{"formula": "CuCrS2", "sg": "R3m", "case": "Al substituting for Cr, 1 in 7", "xc": "PBEsol", "cell spin magnetic moment [Bohr magnetons]": 18, "largest atomic spin magnetic moment [Bohr magnetons]": 2.810}
{"formula": "titanium ruthenium oxide TiRuO4", "sg": "Cmmm", "case": "point defect Ta_Ti, 1 in 4", "xc": "SevenNet-0 (machine-learned potential)", "substitution energy [eV]": -0.23}
{"formula": "thallium magnesium chloride TlMgCl3", "sg": "P6_3/mmc", "xc": "rSCAN", "remark": "doubtful: it includes the strain energy of another functional's geometry", "ΔH_f [eV per atom]": -1.76}
{"formula": "TaMoS2Se2", "sg": "P3m1", "case": "point defect N_S (next to 3 Ta), 1 in 8", "xc": "PBE+D3(BJ)", "a-axis length [Å]": 3.273, "c [Å]": 12.39, "average distance from the dopant site to its 3 nearest neighbors [Å]": 2.013, "change in average atomic volume [%]": -0.790}
{"formula": "3R-MoSSe", "sg": "R3m", "case": "freestanding sheet, 2 layers", "xc": "PBE+D2", "remark": "doubtful", "E_vac − E_VBM [eV]": 5.78}
{"formula": "palladium platinum chloride PdPtCl4", "case": "freestanding sheet", "xc": "PBEsol", "a-axis length [Å]": 6.241, "cell length b [Å]": 8.399, "average nearest-neighbor distance ⟨d_NN⟩ [Å]": 2.287, "out-of-plane distance between the outermost atoms [Å]": 4.982, "average bond length from Cl to its 2 closest atoms [Å]": 2.292}
{"formula": "NbMoCN", "sg": "P3m1", "case": "point defect O_N (next to 6 Mo), 1 in 8", "xc": "PBE", "N(E) within ~0.4 eV of E_F [states/eV per atom]": 0.410}
{"formula": "HfSSe", "sg": "P2_1/m", "xc": "r2SCAN+D3(BJ)", "calculated largest energy gap near the Fermi level [eV]": 1.040, "calculated HOMO-LUMO energy gap ΔE_HL [eV]": 1.040}
{"formula": "Ca3Cu2O4Cl2", "sg": "I4/mmm", "case": "(101) surface, 11.5 Å film", "xc": "PBEsol", "remark": "doubtful", "N(E) within ~0.2 eV of E_F [states/eV per atom]": 0.226}
{"formula": "HfNb2TiO8", "sg": "Pmmm", "xc": "MACE-MPA-0 (machine-learned potential)", "Hill shear modulus [GPa]": 77.50, "polycrystalline Young's modulus (Hill) [GPa]": 206.8}
{"formula": "(001) gamma-LiAlO2 surface", "case": "9.4 Å film", "xc": "LDA", "remark": "doubtful: it includes the strain energy of another functional's geometry", "surface energy [J m-2]": 1.83}
{"formula": "barium cadmium antimonide BaCd2Sb2", "sg": "P-3m1", "case": "(10-11) face, 11.2 Å film", "xc": "PBEsol", "electron affinity [eV]": 3.45}
{"formula": "(001) fcc Li surface", "case": "10.8 Å film", "xc": "LDA", "N(E) within ~0.2 eV of E_F [states/eV per atom]": 0.440}
{"formula": "(0001) ordered Hf0.2Zr0.8Se2 surface", "sg": "R-3m", "case": "15.0 Å film", "xc": "PBEsol", "average nearest-neighbor distance ⟨d_NN⟩ [Å]": 2.667, "film thickness measured between the outermost atomic centers [Å]": 13.29, "shortest interatomic distance d_min [Å]": 2.559}
{"formula": "vanadium molybdenum nitride VMoN2", "sg": "P-3m1", "case": "(10-10) face, 4.9 Å film", "xc": "PET-OMat-S (machine-learned potential)", "surface energy [J m-2]": 1.79}
{"formula": "tantalum tungsten carbide TaW2C3", "sg": "P-6m2", "case": "neutral point defect V_C (next to 6 W), 24-atom cell", "xc": "r²SCAN", "average outward movement of the atoms coordinating the defect site [Å]": 0.026, "largest atomic shift in the host crystal [Å]": 0.050}
{"formula": "(010) ordered InP0.5As0.25Sb0.25 surface", "sg": "Cm", "case": "10.9 Å film", "xc": "PBEsol", "electron affinity [eV]": 4.24}
{"formula": "ordered Ga0.5Al0.5As", "sg": "P2/m", "case": "point defect Ge_As (next to 1 Al, 1 As and 2 Ga), 1 in 16", "xc": "PET-OMat-S (machine-learned potential)", "substitution energy [eV]": 0.65}
{"formula": "TaAl12 intermetallic", "case": "thin (001)-oriented layer, about 8 Å thick, with Ag for the outermost Al", "xc": "PBE", "average nearest-neighbor distance ⟨d_NN⟩ [Å]": 2.699, "out-of-plane distance between the outermost atoms [Å]": 6.609, "substituent–host NN distance in the slab [Å]": 2.651}
{"formula": "ordered Hf0.5Zr0.5N", "sg": "Pmma", "case": "point defect C_N (next to 4 Hf and 2 Zr), 1 in 16", "xc": "PBEsol", "substitution energy [eV]": 2.11}
{"formula": "(001) rock-salt HfN surface", "sg": "Fm-3m", "case": "9.0 Å film", "xc": "LDA (VWN)", "N(E) within ~0.2 eV of E_F [states/eV per atom]": 0.441}
{"formula": "TaW3Se4Te4", "sg": "P3m1", "case": "neutral point defect V_Se (site 3 of 4), 36-atom cell, from the pure elements", "xc": "LDA", "remark": "doubtful: it includes the strain energy of another functional's geometry", "defect formation enthalpy ΔH_f [eV]": 3.13}
{"formula": "SiO2", "sg": "C2", "case": "point defect N_O (site 5 of 5), 4.17% N", "xc": "PBEsol", "cell spin magnetic moment [Bohr magnetons]": 1, "largest atomic spin magnetic moment [Bohr magnetons]": 0.500}
{"formula": "shandite-type Co3In2S2", "case": "neutral point defect In_Co, 28-atom cell", "xc": "r²SCAN", "N(E) within ~0.4 eV of E_F [states/eV per atom]": 0.442}
{"formula": "scandium gallium aluminum selenide ScGaAl2Se6", "sg": "R3", "case": "neutral point defect Ga_Al (site 1 of 2), 40-atom cell, from the pure elements", "xc": "PBEsol", "defect formation enthalpy ΔH_f [eV]": 0.94}
{"formula": "GeSiO4", "sg": "P21", "case": "(001) surface, 7.1 Å film", "xc": "PBE0@PBE", "electron affinity [eV]": 4.53}
{"formula": "CoCuAl", "sg": "F-43m", "case": "(110) surface, 9.7 Å film", "xc": "LDA", "remark": "doubtful: it includes the strain energy of another functional's geometry", "surface energy [J m-2]": 1.61}
{"formula": "copper indium selenide CuInSe2", "sg": "Pmn2_1", "case": "(100) face, 8.3 Å film", "xc": "PBE+D3", "remark": "doubtful: it includes the strain energy of another functional's geometry", "surface energy [J m-2]": 0.56}
{"formula": "(100) TaMoGe2Si2 surface", "sg": "C2/m", "case": "12.2 Å film", "xc": "PBE", "calculated bandgap [eV]": 0.00}
{"formula": "MoReS3Se", "sg": "Pm", "case": "freestanding sheet, 2 layers", "xc": "PBE+D3(BJ)", "remark": "doubtful", "vacuum work function [eV]": 4.15}
{"formula": "NbSSe", "case": "point defect Ta_Nb in a sheet, under +1% of biaxial strain in its plane, 25% Ta", "xc": "PBE", "remark": "doubtful", "vacuum work function [eV]": 5.66}
{"formula": "ZrMnAuIn", "sg": "P4mm", "xc": "PBE", "N(E) within ~0.2 eV of E_F [states/eV per atom]": 0.762, "mean carrier speed at the Fermi energy [10⁵ m/s]": 3.407, "near-E_F spin polarization [%]": -46.20, "largest atomic spin magnetic moment [Bohr magnetons]": 3.253}